Computed values

rev-vdW-DF2 in Quantum ESPRESSO on VASP's geometries predicts that the WSe<sub>2</sub> (bottom)/WSSe (top) bilayer with stacking sequence AbA BcB and Se-W-S planes in ascending order (stacking listed bottom to top, anions in uppercase, layers strained to a common in-plane lattice constant) (remark: not checked against measurements; a Janus layer's step is sensitive to this code's pseudopotentials) has an out-of-plane potential difference (top minus bottom, in vacuum) of -684.5 mV.
HSE06-D3(BJ) on r2SCAN+rVV10 geometries gives a bilayer of MoSSe (S-Mo-Se from the bottom) on WSe2 in AbA AbA stacking (stacking listed bottom to top, anions in uppercase, layers strained to a common in-plane lattice constant) (remark: not checked against measurements) an out-of-plane potential difference (top minus bottom, in vacuum) of 736.0 mV.
HSE06-D3(BJ) on r2SCAN+rVV10 geometries predicts that a parallel-stacked MoSe<sub>2</sub>-on-WSe<sub>2</sub> heterobilayer in the AbA CaC configuration (stacking listed bottom to top, anions in uppercase, layers strained to a common in-plane lattice constant) (remark: not checked against measurements) has an out-of-plane potential difference (top minus bottom, in vacuum) of 17.6 mV.
rev-vdW-DF2 predicts that PtS<sub>2</sub> on GaS (antiparallel heterobilayer, AbbA AcB stacking) (stacking listed bottom to top, anions in uppercase, layers strained to a common in-plane lattice constant) (remark: not checked against measurements) has an out-of-plane potential difference (top minus bottom, in vacuum) of -74.9 mV.
HSE06-D3(BJ) on r2SCAN+rVV10 geometries predicts that a bilayer of H-MoSTe (S-Mo-Te from the bottom) on MoSe2 midway between AbA BcB and AbA CaC stacking (stacking listed bottom to top, anions in uppercase, layers strained to a common in-plane lattice constant) (remark: not checked against measurements) has an out-of-plane potential difference (top minus bottom, in vacuum) of 1532.7 mV.
HSE06-D3(BJ) on r2SCAN+rVV10 geometries gives an anti-aligned SnS<sub>2</sub>-on-H-MoTe<sub>2</sub> bilayer in the AbA BaC registry (stacking listed bottom to top, anions in uppercase, layers strained to a common in-plane lattice constant) (remark: not checked against measurements) an out-of-plane potential difference (top minus bottom, in vacuum) of -71.6 mV.
rev-vdW-DF2 in Quantum ESPRESSO on VASP's geometries gives monolayer α-In<sub>2</sub>Se<sub>3</sub> (tetrahedral side up) atop monolayer α-In<sub>2</sub>Se<sub>3</sub> (tetrahedral side down) in the AbBcA BaCcB arrangement (sites labeled bottom to top, uppercase for anions and lowercase for cations) (remark: not checked against measurements; a layer's own planes slip at some shifts, so it may keep its form only by symmetry) an out-of-plane potential difference (top minus bottom, in vacuum) of 31.2 mV.
HSE06-D3(BJ) on r2SCAN+rVV10 geometries predicts that a parallel bilayer of CdI2-type PbCl2 on InSe midway between AbbA BcA and AbbA CaB stacking (stacking listed bottom to top, anions in uppercase, layers strained to a common in-plane lattice constant) (remark: not checked against measurements) has an out-of-plane potential difference (top minus bottom, in vacuum) of 53.9 mV.
rev-vdW-DF2 predicts that two-layer ZrSe<sub>2</sub> with antiparallel alignment and atomic planes ordered AbC AcB from bottom to top (P = 8 GPa along the layer normal, ABC notation starting at the bottom, uppercase for anion sites) (remark: not checked against measurements) has an out-of-plane potential difference (top minus bottom, in vacuum) of 81.8 mV, a wavenumber of the rigid-layer shear mode of 28.6 cm-1, an ω<sub>LBM</sub> (rigid layers) of 66.6 cm-1 and a ⟨φ⟩_top − ⟨φ⟩_bottom (layer averages of the electrostatic potential at the atoms) of 59.6 mV.
HSE06-D3(BJ) on r2SCAN+rVV10 geometries gives a 4-layer stack of WSe2 in AbA BcB CaC AbA stacking (sites lettered from the bottom, anions in capitals) (remark: not checked against measurements) an out-of-plane potential difference (top minus bottom, in vacuum) of -135.1 mV and a 2D polarization P<sub>z</sub> (+z upward, normal to the layers) of -1.196 pC/m.
HSE06-D3(BJ) on r2SCAN+rVV10 geometries gives a 5-layer stack of H-MoTe2 in AbA BcB AbA BcB AbA stacking (sites labeled bottom to top, uppercase for anions and lowercase for cations) (remark: not checked against measurements) an out-of-plane potential difference (top minus bottom, in vacuum) of 0.0 mV and a 2D polarization P<sub>z</sub> (+z upward, normal to the layers) of 0.000 pC/m.
HSE06-D3(BJ) on r2SCAN+rVV10 geometries predicts that two-layer HfS<sub>2</sub> with antiparallel alignment and atomic planes ordered AbC AcB from bottom to top (P = 4 GPa along the layer normal, ABC notation starting at the bottom, uppercase for anion sites) (remark: not checked against measurements) has an out-of-plane potential difference (top minus bottom, in vacuum) of 18.6 mV.